Simulation summary

According to transition-state theory on ωB97M-V//r2SCAN+rVV10, the reaction HfCl4 → HfCl3* + Cl* on non-crystalline Al2O3 with an areal fluorine density of 7.2 atoms nm⁻² (1.11 nm² cell, gas at 10 Pa) (remark: r2SCAN+rVV10 missed its lab check on sticking probabilities; an unconfirmed saddle; includes a rearrangement of the surface; one patch of a glass that a learned potential made; the product can fall back, so it assumes a further step that takes 1 s; the slab has a lower form; with estimated vibrations) has a log10 of the site-normalized net reaction rate in s⁻¹ at 150 °C, with competing channels neglected of 2.4, a log10 of the site-normalized net reaction rate in s⁻¹ at 250 °C, with competing channels neglected of 1.9, a log10 of the site-normalized net reaction rate in s⁻¹ at 350 °C, with competing channels neglected of 0.9 and a log10 of the site-normalized net reaction rate in s⁻¹ at 450 °C, with competing channels neglected of -1.1. According to transition-state theory on ωB97M-V//r2SCAN+rVV10, the reaction O-H* + Ru(EtCp)2 → O-Ru(EtCp)* + EtCpH (Ru(EtCp)2 = bis(ethylcyclopentadienyl)ruthenium) at a full inhibitor layer of tris(dimethylamino)(methyl)silane (bound by SiMe(NMe2)3 + H* → SiC5H15N2* + C2H7N; 1.4 per nm²), less one molecule per cell, on amorphous SiO2 film surface with an areal OH density of 4.1/nm² (1.45 nm² cell, gas at 10 Pa) (remark: not checked against measurements; one patch of a glass that a learned potential made; the product can fall back, so it assumes a further step that takes 1 s; the slab has a lower form; with estimated vibrations) has a log10 of the site-normalized net reaction rate in s⁻¹ at 150 °C, with competing channels neglected of -14.3, a log10 of the site-normalized net reaction rate in s⁻¹ at 250 °C, with competing channels neglected of -12.9 and a log10 of the site-normalized net reaction rate in s⁻¹ at 350 °C, with competing channels neglected of -11.5. According to transition-state theory on HSE06-D3(BJ)//r2SCAN+rVV10, the reaction Ru(EtCp)* + H2 → RuH* + EtCpH on amorphous Ta2O5 with 4.7 OH per nm², carrying the product of O-H* + Ru(EtCp)2 → O-Ru(EtCp)* + EtCpH (1.27 nm² cell, gas at 10 Pa) (remark: not checked against measurements; a lower path may exist; a structure isn't fully relaxed; one patch of a glass that a learned potential made; other bonds change too; the adsorbed molecule has a nearly broken bond; the product can fall back, so it assumes a further step that takes 1 s; the saddle covers only part of the step; the slab has a lower form; with estimated vibrations) has a log10 of the site-normalized net reaction rate in s⁻¹ at 150 °C, with competing channels neglected of -15.0, a log10 of the site-normalized net reaction rate in s⁻¹ at 250 °C, with competing channels neglected of -14.4, a log10 of the site-normalized net reaction rate in s⁻¹ at 350 °C, with competing channels neglected of -13.9 and a log10 of the site-normalized net reaction rate in s⁻¹ at 450 °C, with competing channels neglected of -13.7. At the transition-state theory on rev-vdW-DF2//r2SCAN+rVV10 level, the reaction Hf(NMe2)4 → Hf(NMe2)3* + NMe2* (Hf(NMe2)4 = tetrakis(dimethylamido)hafnium) at a full inhibitor layer of 1,3-dimethylimidazol-2-ylidene (bound by IMe → C5H7N2* + ½ H2; 3.4 per nm²) on bare Cu(111) surface (1.48 nm² cell, gas at 10 Pa) (remark: not checked against measurements; from a constrained structure, not a true saddle; the final products' energy is unknown; the inhibitors move aside, over an unknown barrier; with estimated vibrations) shows a log10 of the site-normalized net reaction rate in s⁻¹ at 150 °C, with competing channels neglected of -44.9, a log10 of the site-normalized net reaction rate in s⁻¹ at 250 °C, with competing channels neglected of -37.3 and a log10 of the site-normalized net reaction rate in s⁻¹ at 350 °C, with competing channels neglected of -32.2. According to transition-state theory on r2SCAN+rVV10, the reaction SiH3(NiPr2) → SiH2(NiPr2)* + H* (SiH3(NiPr2) = (diisopropylamino)silane) at a full inhibitor layer of butanethiol (bound by BuSH → C4H9S* + ½ H2; 5.7 per nm²) on bare Ru(0001) surface (1.57 nm² cell, gas at 10 Pa) (remark: not checked against measurements; from a constrained structure, not a true saddle; the final products' energy is unknown; with estimated vibrations) has a log10 of the site-normalized net reaction rate in s⁻¹ at 150 °C, with competing channels neglected of -54.8, a log10 of the site-normalized net reaction rate in s⁻¹ at 250 °C, with competing channels neglected of -44.5 and a log10 of the site-normalized net reaction rate in s⁻¹ at 350 °C, with competing channels neglected of -37.5. At the transition-state theory on rev-vdW-DF2//r2SCAN+rVV10 level, the reaction AlMe2(OiPr) → AlMe(OiPr)* + Me* (AlMe2(OiPr) = isopropoxodimethylaluminium) on Cu2O(100) with a bridging OH density of 5.6 nm⁻², as a model of the native oxide on Cu (1.43 nm² cell, gas at 10 Pa) (remark: this method missed its lab check on sticking probabilities; includes a rearrangement of the surface; the product can fall back, so it assumes a further step that takes 1 s; with estimated vibrations) shows a log10 of the site-normalized net reaction rate in s⁻¹ at 150 °C, with competing channels neglected of -0.7, a log10 of the site-normalized net reaction rate in s⁻¹ at 250 °C, with competing channels neglected of -2.7, a log10 of the site-normalized net reaction rate in s⁻¹ at 350 °C, with competing channels neglected of -4.7 and a log10 of the site-normalized net reaction rate in s⁻¹ at 450 °C, with competing channels neglected of -6.2. According to transition-state theory on optB88-vdW//r2SCAN+rVV10, the reaction HfCl4 → HfCl3* + Cl* at a full inhibitor layer of bis(dimethylamino)dimethylsilane (bound by SiMe2(NMe2)2 + H* → SiC4H12N* + C2H7N; 1.7 per nm²), less one molecule per cell, on amorphous HfO2 film surface with an areal OH density of 6.7/nm² (1.19 nm² cell, gas at 10 Pa) (remark: not checked against measurements; one patch of a glass that a learned potential made; the product can fall back, so it assumes a further step that takes 1 s; with estimated vibrations) has a log10 of the site-normalized net reaction rate in s⁻¹ at 150 °C, with competing channels neglected of -0.5, a log10 of the site-normalized net reaction rate in s⁻¹ at 250 °C, with competing channels neglected of -0.2 and a log10 of the site-normalized net reaction rate in s⁻¹ at 350 °C, with competing channels neglected of 0.0. According to transition-state theory on optB88-vdW//r2SCAN+rVV10, the reaction SiH3(nBu) → C4H11Si* + H* (by C-H scission; SiH3(nBu) = butylsilane) on bare W(110) surface (1.13 nm² cell, gas at 10 Pa) (remark: r2SCAN+rVV10 missed its lab check on sticking probabilities; a lower path may exist; assumes that the H is carried off; with estimated vibrations) has a log10 of the site-normalized net reaction rate in s⁻¹ at 150 °C, with competing channels neglected of 3.0, a log10 of the site-normalized net reaction rate in s⁻¹ at 250 °C, with competing channels neglected of 4.3, a log10 of the site-normalized net reaction rate in s⁻¹ at 350 °C, with competing channels neglected of 4.3 and a log10 of the site-normalized net reaction rate in s⁻¹ at 450 °C, with competing channels neglected of 4.3. According to transition-state theory on r2SCAN+rVV10, the reaction CoCp2 → C10H9Co* + H* (by C-H scission; CoCp2 = bis(cyclopentadienyl)cobalt) at a full inhibitor layer of (dimethylamino)trimethylsilane (bound by SiMe3(NMe2) → SiC5H14N* + ½ H2; 2.0 per nm²) on bare Co(0001) surface (1.47 nm² cell, gas at 10 Pa) (remark: not checked against measurements; assumes that the H is carried off; its electronic state is in doubt; the inhibitors move aside, over an unknown barrier; with estimated vibrations) has a log10 of the site-normalized net reaction rate in s⁻¹ at 150 °C, with competing channels neglected of -0.3, a log10 of the site-normalized net reaction rate in s⁻¹ at 250 °C, with competing channels neglected of -0.5 and a log10 of the site-normalized net reaction rate in s⁻¹ at 350 °C, with competing channels neglected of -0.6. According to transition-state theory on r2SCAN+rVV10, the reaction [C6H6N]* + HfCl4 → Cl* + [C6H6N]HfCl3 at a full inhibitor layer of aniline (bound by aniline + OH* → C6H6N* + H2O; 2.7 per nm²) on a-MoO3 surface (4.1 OH nm⁻²) representing the native oxide of molybdenum (1.46 nm² cell, gas at 10 Pa) (remark: not checked against measurements; from a constrained structure, not a true saddle; one patch of a glass that a learned potential made; the products lie above the transition state; with estimated vibrations) has a log10 of the site-normalized net reaction rate in s⁻¹ at 150 °C, with competing channels neglected of -5.9, a log10 of the site-normalized net reaction rate in s⁻¹ at 250 °C, with competing channels neglected of -4.4 and a log10 of the site-normalized net reaction rate in s⁻¹ at 350 °C, with competing channels neglected of -3.8. At the transition-state theory on r2SCAN+rVV10 level, the reaction Ru(EtCp)2 → C14H17Ru* + H* (by C-H scission; Ru(EtCp)2 = bis(ethylcyclopentadienyl)ruthenium) at a full inhibitor layer of acetic acid (bound by AcOH + OH* → C2H3O2* + H2O; 5.7 per nm²) on wurtzite CoO(0001) with 5.7 bridging OH per nm² (a model of cobalt's native oxide) (1.40 nm² cell, gas at 10 Pa) (remark: not checked against measurements; a higher saddle may lie on the way; the product can fall back, so it assumes a further step that takes 1 s; with estimated vibrations) shows a log10 of the site-normalized net reaction rate in s⁻¹ at 150 °C, with competing channels neglected of -35.8, a log10 of the site-normalized net reaction rate in s⁻¹ at 250 °C, with competing channels neglected of -31.7 and a log10 of the site-normalized net reaction rate in s⁻¹ at 350 °C, with competing channels neglected of -28.9. According to transition-state theory on optB88-vdW//r2SCAN+rVV10, the reaction BuPO3H2 → PC4H10O3* + H* (BuPO3H2 = butylphosphonic acid) on NH2/NH3-terminated AlN(0001), with NH2 on 3/4 and NH3 on 1/4 of the topmost Al atoms (1.00 nm² cell, gas at 10 Pa) (remark: r2SCAN+rVV10 missed its lab check on sticking probabilities; no saddle was found; the polar slab has an unscreened field; the product can fall back, so it assumes a further step that takes 1 s) has a log10 of the site-normalized net reaction rate in s⁻¹ at 150 °C, with competing channels neglected of 2.6, a log10 of the site-normalized net reaction rate in s⁻¹ at 250 °C, with competing channels neglected of -0.9, a log10 of the site-normalized net reaction rate in s⁻¹ at 350 °C, with competing channels neglected of -3.3 and a log10 of the site-normalized net reaction rate in s⁻¹ at 450 °C, with competing channels neglected of -5.0.